Computed values

HfZr2O (Pnna), (210) slab / r²SCAN / work function 3.73 eV